crystal & symmetry & method & remark & calculated energy gap [eV] \\
\hline
TmSF & P63/mmc & r2SCAN & 4f levels left out & 2.95 \\
SrLaAlSnO$_{6}$ & R3 & HSE06 & - & 5.43 \\
MgAs$_{2}$O$_{6}$ & P$\bar{3}$1m & HSE06 & - & 5.29 \\
PbAcO$_{2}$Cl & Cmcm & HSE06 & - & 3.99 \\
lithium lutetium tantalum oxide (Li$_{4}$LuTaO$_{6}$) & Imm2 & HSE06 & - & 5.23 \\
LaCd$_{2}$SbO$_{6}$ & Cm & HSE06 & - & 2.93 \\
RbBa$_{2}$SbS$_{5}$ & I4/mcm & r2SCAN & - & 0.91 \\
CdHfCl6 & P-31c & HSE06+D3 & - & 5.06 \\
AgCuI2 & P-4m2 & HSE06 & - & 2.34 \\
2H-CuCoO$_{2}$ & - & r²SCAN+U & - & 1.33 \\
Ca$_{2}$PdPt intermetallic & Fm$\bar{3}$m & PBEsol & - & 0.00 \\
lead titanium oxide (Pb$_{3}$TiO$_{6}$) & P4bm & HSE06 & - & 2.19 \\